First-principles data

## amorphous InGaZnO4 (cooled at 270 K/ps), Ga atom (neighbours O at 1.83, 1.85 and 1.86 Å; H at 1.64 Å; nearest metal Zn at 2.83 Å; 1.64 Å from the defect) at an O vacancy holding two H (charge 0; as two H on metals; the missing O was bonded to 2 In, 1 Ga and 1 Zn; nearest metals Ga at 1.8 Å, In at 2.2 Å, In at 2.3 Å, Zn at 2.3 Å and In at 3.6 Å)
r2SCAN results
remark: such values missed their lab check; a learned potential made the glass
⁷¹Ga quadrupolar coupling constant C_Q: 14.5 MHz
electric field gradient asymmetry parameter: 0.64